| Compound | Symmetry | System | Method | Remark | Ballistic conductance per cross-sectional area (300 K, current along the wire) [×10¹⁵ S/m²] |
|---|---|---|---|---|---|
| tetragonal Pt2Si | No. 139 | free-standing wire, 0.46 nm across and running along [110],, 6 atoms per repeat, as Pt4Si2, in a competing spin state with moments of up to 0.04 μB that sum to 0.18 μB | DFT (r2SCAN) | not checked against measurements; partly reconstructed from the ideal cut; another spin state competes | 0.985 |